Ba2CrO5 (space group I4mm); DFT-r2SCAN; energy separation ΔE to the next valence band: 0.54 eV
Li5AsS4Br2 (space group Amm2); DFT-r2SCAN; energy separation ΔE to the next valence band: 0.12 eV